Simulation summary

r²SCAN+rVV10 run on freestanding HfO2 membrane with (011) faces and 8 cation layers, derived from the monoclinic P21/c polymorph, biaxially strained by +3%, no adsorbates (remark: not checked against measurements) finished: in-plane stress along the 5.24 Å cell edge in the bulk crystal at the same strain (tensile positive) = 9.87 GPa, in-plane normal stress of the equally strained bulk transverse to the 5.24 Å lattice vector (positive in tension) = 9.09 GPa, abs(σ_xy) of the bulk at equal strain (x ∥ 5.24 Å cell edge, xy = film plane) = 1.04 GPa, surface stress along the 5.24 Å cell edge (tensile positive) = -2.99 N/m, surface stress τ transverse to the 5.24 Å unit-cell edge (τ > 0 tensile) = 0.90 N/m, magnitude of the surface shear stress along the 5.24 Å cell edge = 0.68 N/m